Calculated properties

In₂AlAs₃ (indium aluminum arsenide) (Imm2, no. 44), (0 1 0) face, 6.3 Å thick layer by HSE06@PBE -> ionization energy 5.33 eV
chalcostibite CuS₂Sb, (1 0 0) face, 9.0 Å thick layer by r2SCAN+rVV10 -> ionization energy 5.14 eV [observed: CuS2Sb (Pnma): ionisation energy 4.98 eV (surface cleaned in vacuo, no thermal treatment, Sb- and S-rich surface, XPS)]
ordered Mg₀.₅Zn₀.₅O (C2/m, no. 12) by MACE-MPA-0+D3(BJ) (machine-learned potential) -> volume 9.6 Å³ per atom
I₂NbO (C2, no. 5), 2D sheet, 1-layer-thick film by PBE+D3(BJ) -> cleavage energy E_cl 0.29 J m⁻²
InGaSSe (P-6m2), Sb substituting for Se, 1 in 8 by rVV10 -> a-axis length 3.935 Å, cell length c 16.15 Å, ⟨d_NN⟩ (dopant site, 3-fold coordination) 2.617 Å, relative change in volume per atom 1.392 %
ordered NiGe₀.₅Si₀.₅ (Pmn2₁, no. 31), (1 0 0) face, 8.4 Å thick layer by DFT (PBEsol) -> average nearest-neighbour interatomic distance 2.278 Å, slab thickness between the outermost nuclei 6.863 Å, minimum nearest-neighbour distance 2.230 Å
CsF₄H₂K (I422, no. 97) by DFT (PBEsol) -> one-third of the trace of the high-frequency dielectric tensor 2.039
monteponite (CdO) by DFT (PBE) (remark: doubtful) -> DOS near E_F (about ±0.4 eV) 0.050 states/eV per atom
TiVSi₄ (titanium vanadium silicide) (Amm2, no. 38), (0 1 0) face, 8.7 Å thick layer by DFT (PBE) -> surface energy σ 1.75 J m⁻²
ZrTaC₂ (zirconium tantalum carbide) (R3̄m, no. 166), neutral point defect V_Zr, relative to the pure elements, supercell of 28 atoms by DFT (PBEsol) -> E_f 6.57 eV
ThGeO4 (I41/amd), (110) surface, 12.8 Å film by r2SCAN meta-GGA -> surface energy σ 1.19 J m⁻²
GaTeCl (Pnnm), sheet, 2 layers by DFT-LDA -> electron affinity 4.27 eV
rutile MgF2 (P42/mnm), (001) surface, 4.5 Å film by HSE06@PBE -> electron affinity 1.57 eV
ordered Hf₀.₅Ti₀.₅O₂ (C2/m, no. 12), (1 0 0) face, 12.1 Å thick layer by r2SCAN meta-GGA -> electron affinity 3.60 eV
As₂Te₃ (C2/m, no. 12), 2D sheet, 2L by PBEsol+D3 -> electron affinity 4.20 eV
wurtzite MgTe (P63mc), (10-10) surface, 7.9 Å film by DFT (PBEsol) -> surface energy σ 0.33 J m⁻²